Relaxed structures from a DFT study of Ag on Ga's site in GaP (F-43m)

They can include metastable forms and reference structures, such as a clean host or a free molecule. Learned potentials proposed many of the starting structures, and made any amorphous part.

A periodic cell (AgGa127P128, charge -2), relaxed in r2SCAN:
256
Lattice="-10.9039 10.9039 10.9039 10.9039 -10.9039 10.9039 10.9039 10.9039 -10.9039" pbc="T T T"
P 9.501 12.305 -9.503
Ga 10.95 8.185 -8.185
Ga 8.183 10.952 -8.184
P 6.82 6.821 -6.82
P 12.267 6.792 -6.792
P 9.543 9.545 -6.834
P 6.79 12.269 -6.792
Ga 5.459 5.46 -5.459
Ga 8.191 8.192 -5.468
Ga 10.912 5.441 -5.44
Ga 5.439 10.913 -5.44
P 6.82 4.094 -4.093
P 12.267 4.077 -4.076
P 4.092 6.821 -4.093
P 9.541 6.817 -4.093
P 6.815 9.543 -4.093
P 4.075 12.268 -4.076
Ga 5.448 2.733 -2.732
Ga 10.903 2.719 -2.718
Ga 16.371 2.712 -2.712
Ga 2.732 5.449 -2.732
Ga 13.633 5.446 -2.721
Ga 8.181 5.457 -2.73
Ga 5.456 8.182 -2.73
Ga 10.906 8.179 -2.733
Ga 2.718 10.905 -2.718
Ga 8.178 10.907 -2.733
Ga 5.445 13.635 -2.721
Ga 2.711 16.373 -2.711
P 1.399 1.4 -1.401
P 6.807 1.363 -1.362
P 12.269 1.36 -1.358
P 17.736 1.359 -1.359
P 4.11 4.111 -1.364
P 9.538 4.089 -1.361
P 14.996 4.087 -1.361
P 1.362 6.808 -1.363
P 6.826 6.827 -1.364
P 12.265 6.816 -1.364
P 4.087 9.539 -1.362
P 9.544 9.545 -1.366
P 1.358 12.27 -1.358
P 6.814 12.267 -1.364
P 4.086 14.997 -1.36
P 1.358 17.738 -1.359
Ag -0.001 0.001 0.002
Ga 5.429 0 0.001
Ga 10.902 0.001 0.001
Ga 16.376 0.001 0.001
Ga 2.718 2.719 -0.048
Ga 8.169 2.724 -0.002
Ga 13.636 2.725 0.004
Ga -0.001 5.431 0.001
Ga 5.462 5.462 -0.008
Ga 10.903 5.452 0.001
Ga 2.723 8.17 -0.003
Ga 8.184 8.185 -0.001
Ga -0.001 10.903 0.001
Ga 5.451 10.904 0
Ga 2.723 13.637 0.004
Ga -0.001 16.377 0
P 1.4 -1.401 1.402
P 6.806 -1.364 1.365
P 12.269 -1.359 1.36
P 17.736 -1.359 1.36
P 4.068 1.359 1.36
P 9.535 1.36 1.361
P 14.998 1.364 1.364
P 1.358 4.069 1.359
P 6.809 4.087 1.362
P 12.267 4.089 1.364
P -1.365 6.808 1.364
P 4.086 6.81 1.362
P 9.54 6.815 1.365
P 1.359 9.537 1.36
P 6.814 9.541 1.365
P -1.36 12.27 1.361
P 4.087 12.268 1.364
P 1.362 14.999 1.364
P -1.361 17.737 1.359
Ga 5.448 -2.733 2.733
Ga 10.903 -2.718 2.72
Ga 16.371 -2.711 2.713
Ga 2.718 -0.048 2.72
Ga 8.169 -0.003 2.726
Ga 13.636 0.003 2.726
Ga -0.049 2.719 2.719
Ga 5.433 2.712 2.712
Ga 10.901 2.72 2.72
Ga 16.357 2.733 2.733
Ga -2.734 5.449 2.733
Ga 2.711 5.434 2.712
Ga 8.172 5.446 2.722
Ga 13.625 5.458 2.731
Ga -0.004 8.171 2.725
Ga 5.446 8.173 2.722
Ga 10.9 8.18 2.734
Ga -2.72 10.905 2.72
Ga 2.718 10.902 2.72
Ga 8.179 10.901 2.734
Ga 0.002 13.637 2.726
Ga 5.456 13.626 2.731
Ga -2.713 16.373 2.713
Ga 2.732 16.358 2.733
P 6.82 -4.094 4.094
P 12.267 -4.077 4.078
P 4.11 -1.365 4.113
P 9.538 -1.362 4.09
P 14.996 -1.361 4.088
P 1.358 1.359 4.07
P 6.809 1.361 4.088
P 12.266 1.363 4.09
P -1.366 4.111 4.112
P 4.082 4.083 4.084
P 9.538 4.078 4.078
P 14.986 4.094 4.094
P -4.095 6.821 4.094
P 1.36 6.81 4.087
P 6.81 6.81 4.084
P 12.264 6.817 4.094
P -1.363 9.54 4.089
P 4.077 9.539 4.078
P 9.54 9.541 4.097
P -4.078 12.268 4.078
P 1.362 12.268 4.09
P 6.816 12.265 4.094
P -1.362 14.997 4.088
P 4.093 14.987 4.094
Ga 10.912 -5.441 5.441
Ga 2.731 -2.733 5.449
Ga 13.633 -2.722 5.448
Ga -0.002 0 5.431
Ga -2.734 2.733 5.449
Ga 2.71 2.712 5.436
Ga 8.172 2.722 5.447
Ga 5.443 5.444 5.445
Ga 10.894 5.441 5.442
Ga 2.721 8.173 5.447
Ga -5.441 10.913 5.442
Ga 5.44 10.895 5.442
Ga -2.723 13.635 5.448
Ga 5.458 -5.459 5.46
Ga 8.18 -2.731 5.458
Ga 5.461 -0.009 5.464
Ga 10.902 0.001 5.453
Ga 13.624 2.731 5.458
Ga -5.46 5.459 5.46
Ga -0.01 5.463 5.463
Ga -2.732 8.182 5.458
Ga 8.171 8.171 5.455
Ga -0.001 10.904 5.453
Ga 2.73 13.626 5.459
P 6.82 -6.821 6.821
P 12.267 -6.792 6.792
P 4.092 -4.094 6.821
P 9.542 -4.093 6.818
P 1.362 -1.363 6.808
P 6.825 -1.365 6.828
P 12.265 -1.364 6.816
P -1.365 1.364 6.808
P 4.085 1.361 6.811
P 9.539 1.365 6.817
P -4.095 4.093 6.821
P 1.36 4.087 6.811
P 6.809 4.083 6.812
P 12.264 4.093 6.818
P -6.822 6.821 6.821
P -1.366 6.827 6.827
P 4.082 6.81 6.811
P 9.538 6.792 6.793
P -4.095 9.542 6.818
P 1.363 9.541 6.816
P 6.791 9.539 6.793
P -6.793 12.268 6.793
P -1.365 12.266 6.817
P 4.092 12.265 6.818
Ga 10.95 -8.185 8.185
Ga 8.191 -5.469 8.192
Ga 5.455 -2.731 8.183
Ga 10.905 -2.733 8.18
Ga 2.723 -0.003 8.171
Ga 8.183 -0.001 8.186
Ga -0.005 2.725 8.171
Ga 5.445 2.721 8.174
Ga 10.899 2.733 8.181
Ga 2.72 5.446 8.174
Ga -2.732 5.457 8.182
Ga 8.17 5.455 8.172
Ga -5.471 8.192 8.193
Ga -0.003 8.185 8.185
Ga 5.454 8.171 8.171
Ga 10.855 8.185 8.186
Ga -2.735 10.907 8.181
Ga 2.732 10.901 8.181
Ga 8.184 10.855 8.186
Ga -8.185 10.951 8.185
P 9.544 -6.834 9.545
P 6.816 -4.093 9.543
P 4.087 -1.362 9.54
P 9.543 -1.366 9.546
P 1.358 1.36 9.538
P 6.814 1.364 9.542
P -1.364 4.089 9.54
P 4.076 4.077 9.54
P 9.539 4.096 9.542
P -4.095 6.817 9.543
P 1.363 6.816 9.542
P 6.791 6.792 9.54
P -6.836 9.545 9.546
P -1.368 9.545 9.546
P 4.095 9.541 9.541
P 9.502 9.504 9.505
Ga 5.44 -5.441 10.913
Ga 2.718 -2.719 10.905
Ga 8.178 -2.733 10.908
Ga -0.001 0 10.904
Ga 5.451 0 10.905
Ga -2.72 2.719 10.905
Ga 2.718 2.719 10.903
Ga 8.178 2.733 10.902
Ga -5.442 5.441 10.913
Ga 5.439 5.442 10.896
Ga -0.001 5.452 10.904
Ga -2.735 8.18 10.908
Ga 2.732 8.18 10.901
Ga 8.183 8.185 10.857
Ga 8.183 -8.185 10.951
Ga -8.186 8.185 10.952
P 6.791 -6.792 12.268
P 4.076 -4.077 12.269
P 1.359 -1.359 12.271
P 6.815 -1.364 12.267
P -1.36 1.359 12.271
P 4.088 1.363 12.269
P -4.078 4.077 12.269
P 1.362 4.089 12.268
P 6.816 4.094 12.266
P -6.793 6.792 12.269
P -1.366 6.816 12.267
P 4.092 6.818 12.266
Ga 5.445 -2.722 13.635
Ga 2.724 0.003 13.638
Ga 0.002 2.725 13.637
Ga 5.457 2.731 13.627
Ga -2.723 5.446 13.635
Ga 2.73 5.457 13.627
P 4.086 -1.361 14.998
P 1.362 1.364 15
P -1.362 4.087 14.998
P 4.092 4.094 14.988
Ga 2.711 -2.712 16.373
Ga -0.001 0 16.378
Ga -2.713 2.712 16.373
Ga 2.732 2.733 16.359
P 1.358 -1.359 17.738
P -1.361 1.359 17.738
